Computed values

According to r2SCAN, ordered Ta0.2Nb0.8C (space group Immm, no. 71) has a ρ of 9.06 g/cm3, a signed distance to the hull of all other phases (positive above) of 12 meV atom⁻¹, a cohesive energy per atom of 7.82 eV/atom and a DOS at the Fermi level of 0.35 per eV per atom. At the r2SCAN level, Mn3CoP4 (space group Pm, no. 6) shows a ρ of 5.97 g/cm3, a signed distance to the hull of all other phases (positive above) of 25 meV atom⁻¹, a cohesive energy per atom of 4.04 eV/atom and a DOS at the Fermi level of 0.23 per eV per atom. At the r2SCAN level, cubic double perovskite Sr2CrNbO6 shows a ρ of 5.65 g/cm3, a signed distance to the hull of all other phases (positive above) of -66 meV atom⁻¹ and a cohesive energy per atom of 6.14 eV/atom. At the r2SCAN+U level, Ba7CaCr8F40 (space group P1, no. 1) shows a ρ of 4.66 g/cm3 and a signed distance to the hull of all other phases (positive above) of 12 meV atom⁻¹. According to r2SCAN+rVV10, rucklidgeite (PbBi2Te4) (space group R-3m) (no spin) has a ρ of 7.78 g/cm3 and a cohesive energy per atom of 2.94 eV/atom. In the lab, PbBi2Te4 (trigonal, R-3m) shows a density of 7.92 g/cm³. According to r2SCAN, Sm(IO3)3 (space group P21/c, no. 14) has a ρ of 5.44 g/cm3 and a signed distance to the hull of all other phases (positive above) of 6 meV atom⁻¹. When Sm(IO3)3 (phase not stated) is measured, the density is 5.58 g/cm³ (calculated X-ray density). At the revTPSS level, CaScBi (space group I4/mmm) shows a ρ of 5.69 g/cm3 and a DOS at the Fermi level of 0.69 per eV per atom. At the r2SCAN level, V3Zn3N (space group Fd-3m, no. 227) shows a ρ of 7.23 g/cm3, a signed distance to the hull of all other phases (positive above) of 48 meV atom⁻¹, a cohesive energy per atom of 3.82 eV/atom and a DOS at the Fermi level of 0.65 per eV per atom. According to r2SCAN, Sc4SbTe4 (space group C2/m, no. 12) has a ρ of 5.35 g/cm3, a signed distance to the hull of all other phases (positive above) of 8 meV atom⁻¹, a cohesive energy per atom of 4.45 eV/atom and a DOS at the Fermi level of 0.31 per eV per atom. At the r2SCAN+D4 level, Y3N2 (space group R-3m, no. 166) shows a ρ of 5.33 g/cm3, a signed distance to the hull of all other phases (positive above) of 37 meV atom⁻¹ and a DOS at the Fermi level of 0.39 per eV per atom. At the r2SCAN+U level, MgV3O6 (space group P1, no. 1) shows a ρ of 4.05 g/cm3 and a signed distance to the hull of all other phases (positive above) of 95 meV atom⁻¹. According to HSE06, Ni16Ti7SbO32 (space group P-43m, no. 215) has a ρ of 5.41 g/cm3 and a signed distance to the hull of all other phases (positive above) of 22 meV atom⁻¹. At the r2SCAN+rVV10 level, BiSb3 (space group R-3m) shows a ρ of 7.47 g/cm3, a signed distance to the hull of all other phases (positive above) of 15 meV atom⁻¹, a cohesive energy per atom of 2.73 eV/atom and a DOS at the Fermi level of 0.07 per eV per atom. According to r2SCAN+rVV10, SnMo31S64 (space group P-6m2, no. 187) has a ρ of 4.89 g/cm3, a signed distance to the hull of all other phases (positive above) of 39 meV atom⁻¹ and a cohesive energy per atom of 4.96 eV/atom. According to r2SCAN+rVV10, tetragonal BiOCl (space group P4/nmm) has a ρ of 7.75 g/cm3, a signed distance to the hull of all other phases (positive above) of -119 meV atom⁻¹ and a cohesive energy per atom of 3.71 eV/atom. When it is measured, the density is 7.72 g/cm³ (tetragonal, 298 K). At the r2SCAN+rVV10 level, TlSbTe2 (space group R-3m, no. 166) shows a ρ of 7.21 g/cm3, a signed distance to the hull of all other phases (positive above) of -23 meV atom⁻¹ and a cohesive energy per atom of 2.76 eV/atom. In experiments on it, the density is 7.26 g/cm³.